Q: What does r2SCAN ΔSCF on r2SCAN+rVV10 geometries give for a surface Ta atom (bonded to 3 N, and to F of the adsorbate; 0.1 Å above the adsorbate-free surface's top heavy atom; one of 5 alike) beside reacted MoF6 (split into F4Mo (on Ta) and 2 × F (on Ta)) on bare θ-TaN(0001), ending in Ta (adsorbed at a surface density of 1.12 × 10¹⁴ per cm²) (remark: its lab check passed, but had no case like this; the surface is metastable, as it has a lower form; other products may be lower)?
A: The Ta 4f7/2 core-level shift with respect to the substrate line is -0.44 eV, the initial-state Ta 4f7/2 chemical shift referenced to the substrate signal is -0.04 eV and the core-hole screening contribution to the Ta 4f7/2 BE shift relative to the substrate signal is -0.40 eV.